Calculated properties

tetragonal ZrPt2Cu intermetallic [I4/mmm] was studied in PBEsol, where its elastic constant C13 equals 174.0 GPa, its elastic constant C33 equals 320.8 GPa, its elastic constant C44 equals 97.89 GPa, its Poisson's ratio (Hill) equals 0.331, its longitudinal sound velocity v_l (polycrystalline) equals 4.691 km/s and its shear sound speed (polycrystalline) equals 2.358 km/s.
tetragonal Nb2RuNi intermetallic [P4/mmm] was studied in PBEsol, where its elastic constant C13 equals 200.7 GPa, its elastic constant C33 equals 336.1 GPa, its elastic constant C44 equals 103.1 GPa, its Poisson's ratio (Hill) equals 0.364, its longitudinal sound velocity v_l (polycrystalline) equals 5.729 km/s and its shear sound speed (polycrystalline) equals 2.646 km/s.
Within PBEsol, tetragonal Pd2AuIn intermetallic [P4/mmm] is found to have an elastic constant C13 of 142.8 GPa, an elastic constant C33 of 221.7 GPa, an elastic constant C44 of 84.73 GPa, a Poisson's ratio (Hill) of 0.336, a longitudinal sound velocity v_l (polycrystalline) of 4.316 km/s and a shear sound speed (polycrystalline) of 2.147 km/s.
Within PBEsol, rhombohedral francium potassium bromide FrKBr2 [R-3m] is found to have an elastic constant C13 of 11.10 GPa, an elastic constant C33 of 19.80 GPa, an elastic constant C44 of 10.64 GPa, a Poisson's ratio (Hill) of 0.294, a longitudinal sound velocity v_l (polycrystalline) of 2.281 km/s and a shear sound speed (polycrystalline) of 1.232 km/s.
tetragonal Ir5Co3 intermetallic [P4/mmm] was studied in PBEsol, where its elastic constant C13 equals 229.5 GPa, its elastic constant C33 equals 484.1 GPa, its elastic constant C44 equals 243.1 GPa, its max. atomic spin moment m_s equals 1.091 μB, its Poisson's ratio (Hill) equals 0.245 and its longitudinal sound velocity v_l (polycrystalline) equals 5.638 km/s.
Ti2AlSn [I-4m2] was studied in PBEsol, where its elastic constant C13 equals 47.62 GPa, its elastic constant C33 equals 241.1 GPa, its elastic constant C44 equals 62.77 GPa, its free-carrier plasma energy averaged over all directions equals 3.548 eV, its in-plane Drude plasma frequency equals 3.622 eV and its unscreened plasma frequency along c equals 3.394 eV.
Within HSE06, trigonal GaB3As3Bi [P3m1] is found to have an elastic constant C13 of 29.92 GPa, an elastic constant C33 of 274.3 GPa, an elastic constant C44 of 68.26 GPa, a Poisson's ratio (Hill) of 0.179, a longitudinal sound velocity v_l (polycrystalline) of 5.764 km/s and a shear sound speed (polycrystalline) of 3.606 km/s.
Within PBEsol, Mg2TiGa [P4/mmm] is found to have an elastic constant C13 of 40.40 GPa, an elastic constant C33 of 136.1 GPa, an elastic constant C44 of 66.58 GPa, a free-carrier plasma energy averaged over all directions of 3.791 eV, an in-plane Drude plasma frequency of 3.962 eV and an unscreened plasma frequency along c of 3.422 eV.
Within PBEsol, rhombohedral H4PbNCl3 [R3] is found to have an elastic constant C13 of 23.47 GPa, an elastic constant C33 of 40.19 GPa, an elastic constant C44 of 9.46 GPa, a Poisson's ratio (Hill) of 0.392, a longitudinal sound velocity v_l (polycrystalline) of 3.397 km/s and a shear sound speed (polycrystalline) of 1.430 km/s.
Within PBEsol, CdGa2SiAs4 [I-42m] is found to have an elastic constant C13 of 51.36 GPa, an elastic constant C33 of 98.20 GPa, an elastic constant C44 of 49.36 GPa, a Poisson's ratio (Hill) of 0.265, a longitudinal sound velocity v_l (polycrystalline) of 4.770 km/s and a shear sound speed (polycrystalline) of 2.696 km/s.
rhombohedral SrNiCuZn intermetallic [R3m] was studied in PBEsol, where its elastic constant C13 equals 20.88 GPa, its elastic constant C33 equals 93.32 GPa, its elastic constant C44 equals 14.49 GPa, its free-carrier plasma energy averaged over all directions equals 4.847 eV, its in-plane Drude plasma frequency equals 5.617 eV and its product of resistivity and electron mean free path, averaged over directions equals 12.79 10⁻¹⁶ Ω m².
tetragonal lithium yttrium telluride LiYTe2 [I41/amd] was studied in PBEsol, where its elastic constant C13 equals 14.62 GPa, its elastic constant C33 equals 64.39 GPa, its elastic constant C44 equals 18.44 GPa, its Poisson's ratio (Hill) equals 0.247, its longitudinal sound velocity v_l (polycrystalline) equals 3.764 km/s and its shear sound speed (polycrystalline) equals 2.182 km/s.
Within HSE06, BaMgCu2 [R3m] is found to have an elastic constant C13 of 21.38 GPa, an elastic constant C33 of 36.76 GPa, an elastic constant C44 of 8.51 GPa, a Poisson's ratio (Hill) of 0.335, a longitudinal sound velocity v_l (polycrystalline) of 3.222 km/s and a shear sound speed (polycrystalline) of 1.604 km/s.
rhombohedral cesium silver phosphide Cs3Ag3P2 [R-3m] was studied in PBEsol, where its elastic constant C13 equals 19.05 GPa, its elastic constant C33 equals 44.88 GPa, its elastic constant C44 equals 9.12 GPa, its Poisson's ratio (Hill) equals 0.341, its longitudinal sound velocity v_l (polycrystalline) equals 2.546 km/s and its shear sound speed (polycrystalline) equals 1.251 km/s.
rhombohedral magnesium tantalum nitride MgTaN2 [R-3m] was studied in PBEsol, where its elastic constant C13 equals 105.5 GPa, its elastic constant C33 equals 429.1 GPa, its elastic constant C44 equals 133.5 GPa, its Poisson's ratio (Hill) equals 0.218, its longitudinal sound velocity v_l (polycrystalline) equals 6.876 km/s and its shear sound speed (polycrystalline) equals 4.128 km/s.
Within PBEsol, trigonal Al3AsSb2 [P3m1] is found to have an elastic constant C13 of 31.88 GPa, an elastic constant C33 of 114.1 GPa, an elastic constant C44 of 27.56 GPa, a Poisson's ratio (Hill) of 0.273, an empirically estimated Vickers hardness of 4.714 GPa and a longitudinal sound velocity v_l (polycrystalline) of 4.950 km/s.
trigonal cadmium hafnium nitride CdHfN2 [P3m1] was studied in HISS, where its elastic constant C13 equals 99.64 GPa, its elastic constant C33 equals 388.8 GPa, its elastic constant C44 equals 35.29 GPa, its Poisson's ratio (Hill) equals 0.328, its longitudinal sound velocity v_l (polycrystalline) equals 5.473 km/s and its shear sound speed (polycrystalline) equals 2.768 km/s.
trigonal radium strontium selenide RaSr2Se3 [P-3m1] was studied in vdW-DF2, where its elastic constant C13 equals 24.65 GPa, its elastic constant C33 equals 62.02 GPa, its elastic constant C44 equals 29.05 GPa, its Poisson's ratio (Hill) equals 0.238, its longitudinal sound velocity v_l (polycrystalline) equals 3.707 km/s and its shear sound speed (polycrystalline) equals 2.174 km/s.
tetragonal strontium gallium thallium sulfide SrGaTlS4 [P4/nbm] was studied in PBEsol, where its elastic constant C13 equals 16.34 GPa, its elastic constant C33 equals 109.0 GPa, its elastic constant C44 equals 15.81 GPa, its Poisson's ratio (Hill) equals 0.264, its longitudinal sound velocity v_l (polycrystalline) equals 3.581 km/s and its shear sound speed (polycrystalline) equals 2.029 km/s.
rhombohedral BaMg2Zn intermetallic [R3m] was studied in PBEsol, where its elastic constant C13 equals 16.24 GPa, its elastic constant C33 equals 26.43 GPa, its elastic constant C44 equals 9.05 GPa, its free-carrier plasma energy averaged over all directions equals 3.704 eV, its in-plane Drude plasma frequency equals 4.207 eV and its unscreened plasma frequency along c equals 2.397 eV.
trigonal Al3PAsSb [P3m1] was studied in LDA, where its elastic constant C13 equals 38.39 GPa, its elastic constant C33 equals 141.3 GPa, its elastic constant C44 equals 32.97 GPa, its Poisson's ratio (Hill) equals 0.273, its empirically estimated Vickers hardness equals 5.759 GPa and its longitudinal sound velocity v_l (polycrystalline) equals 5.790 km/s.
Within vdW-DF3-opt1, tetragonal AuAlSiSe4 [I-4] is found to have an elastic constant C13 of 36.57 GPa, an elastic constant C33 of 65.94 GPa, an elastic constant C44 of 28.34 GPa, a Poisson's ratio (Hill) of 0.287, a longitudinal sound velocity v_l (polycrystalline) of 3.605 km/s and a shear sound speed (polycrystalline) of 1.972 km/s.
Within PBEsol, CaIrGaAl [R3m] is found to have an elastic constant C13 of 28.22 GPa, an elastic constant C33 of 92.95 GPa, an elastic constant C44 of 24.81 GPa, a free-carrier plasma energy averaged over all directions of 4.394 eV, an in-plane Drude plasma frequency of 5.287 eV and an unscreened plasma frequency along c of 1.421 eV.
rhombohedral RbIBr2 [R-3m] was studied in PBEsol, where its elastic constant C13 equals 5.35 GPa, its elastic constant C33 equals 17.22 GPa, its elastic constant C44 equals 5.61 GPa, its Poisson's ratio (Hill) equals 0.321, its longitudinal sound velocity v_l (polycrystalline) equals 1.946 km/s and its shear sound speed (polycrystalline) equals 1.000 km/s.